At the r²SCAN+SOC level, TaLaC<sub>2</sub> in R-3m shows an enthalpy of formation of -0.35 eV atom⁻¹.
At the DFT (LDA) level, Rb<sub>2</sub>CsAt<sub>3</sub> in P-3m1 shows an enthalpy of formation of -1.55 eV atom⁻¹.
At the DFT (LDA) level, Cd<sub>4</sub>Cl<sub>3</sub>FAt<sub>4</sub> in I-42m shows an enthalpy of formation of -0.83 eV atom⁻¹.
At the SevenNet-0+D3(BJ) (machine-learned potential) level, Pb<sub>2</sub>OFI in Cmme shows an enthalpy of formation of -1.55 eV atom⁻¹.
According to SOGGA11, LuScTe<sub>3</sub> in Cmc2<sub>1</sub> (remark: doubtful: it includes the strain energy of another functional's geometry) has an enthalpy of formation of -1.43 eV atom⁻¹.
At the DFT (r2SCAN) level, AlGaHgS<sub>3</sub>Se in P1 shows an enthalpy of formation of -0.82 eV atom⁻¹.
At the RPA@r²SCAN level, Pt2CuGa in P4/mmm shows an enthalpy of formation of -0.53 eV atom⁻¹.
At the MACE-MPA-0+D3(BJ) (machine-learned potential) level, CaSr<sub>3</sub>K<sub>2</sub>Rb<sub>2</sub>Sb<sub>4</sub> in Fmm2 shows an enthalpy of formation of -0.77 eV atom⁻¹.
According to hybrid DFT (HSE06), CaLaGa4 in Imm2 has an enthalpy of formation of -0.61 eV atom⁻¹.
According to PET-OMat-S (machine-learned potential), Ni<sub>4</sub>FeGe<sub>3</sub> in P4/mmm has an enthalpy of formation of -0.07 eV atom⁻¹.
At the DFT-PBEsol level, Ta<sub>3</sub>ZrSi<sub>2</sub> in Fmm2 shows an enthalpy of formation of -0.64 eV atom⁻¹.
At the DFT-PBEsol level, ordered Hf<sub>0.5</sub>Zr<sub>0.5</sub>O<sub>2</sub> in Pc shows an enthalpy of formation of -3.53 eV atom⁻¹.
At the DFT-PBEsol level, SnAu in P2/m shows an enthalpy of formation of -0.06 eV atom⁻¹. Measurements on SnAu (hexagonal, P63/mmc) find a formation enthalpy of -30.5 kJ/mol (298 K).
According to PET-OMat-S (machine-learned potential), PdCoMn<sub>4</sub>V<sub>6</sub> in I4/mmm has an enthalpy of formation of -0.18 eV atom⁻¹.
At the optPBE-vdW level, AlZrHf<sub>2</sub>C<sub>4</sub> in Pmmm shows an enthalpy of formation of -0.59 eV atom⁻¹.
At the r²SCAN+D3(BJ) level, AlGaTe<sub>2</sub>Se in Cmc2<sub>1</sub> shows an enthalpy of formation of -0.55 eV atom⁻¹.